{"compound": "gaseous C16H41N3Si3 (SMILES CC(C)N=C(N(C(C)C)[Si](C)(C)C)N([Si](C)(C)C)[Si](C)(C)C)", "system": "from the crystal with space group P-1, 2 formula units per primitive cell", "method": "rev-vdW-DF2", "lowest harmonic wavenumber [cm-1]": 29}
{"compound": "gaseous Nd(C12H22NO2)3 (C12H22NO2 has SMILES CCC(C=C([O-])C(C)(C)C)=NCCOC)", "system": "from the crystal with space group P-1, 2 formula units per primitive cell", "method": "rev-vdW-DF2", "lowest harmonic wavenumber [cm-1]": 21}
{"compound": "gaseous Mo(dmamp)2(NtBu)2", "system": "from the crystal with space group P-1, 2 formula units per primitive cell, hypothetical packing copied from the W analogue", "method": "rev-vdW-DF2", "lowest harmonic wavenumber [cm-1]": 18}